Calculated properties

r2SCAN run on AlB3N2P2 in Cm, monoclinic, (010) surface, 7.6 Å slab finished: average nearest-neighbour interatomic distance = 1.673 Å, slab thickness between the outermost nuclei = 6.742 Å, smallest interatomic separation = 1.433 Å